DFT results

[r²SCAN+rVV10] amorphous SiO2 terminated with free OH groups at 1.4 per nm², etch step (*O)SiF3 + HF(g) + H2O(g) → *OH + H2O(g) + SiF4(g) (HF breaking the last Si-O back bond, with H2O as the proton's relay; once the site has reacted with 2 HF), reaction site: Si, initial bonds to F: 1.56, 1.57 and 1.58 Å, to O: 1.59 Å, bond broken: 1.59 Å, cell area: 1.45 nm² (remark: this method missed its lab check on barriers; a higher saddle may lie on the way; a lower adsorbed state, with the proton already passed, may exist; one patch of a glass that a learned potential made; one site of one small amorphous model; the saddle covers only a later part of the step; the surface is metastable, as it has a lower form): E_act (adsorbed reactants → TS) = 1.00 eV, overall activation energy (maximum energy rise from any state to any later state, desorption included) = 1.74 eV
[rev-vdW-DF2//r²SCAN+rVV10] Cl-terminated Si(100)-(2×1) (one Cl per dimer atom), etch step Cl2(g) → Cl (on the site's neighbour Si) + Cl (on the site's own Si), with the surface's Si-Si (the named bond) parted (the first reaction of Cl2 near the Si-Si dimer bond of (*O)(*Si)(*SiCl)SiCl; O inserted in one of its back bonds), cell area 1.18 nm² (remark: r2SCAN+rVV10 missed its lab check on barriers; another bond may react more easily): E_act (adsorbed reactants → TS) = 0.46 eV, TS energy relative to isolated reactants = 0.25 eV, reverse barrier = 2.45 eV, overall activation energy (maximum energy increase from any state to any subsequent state) = 0.46 eV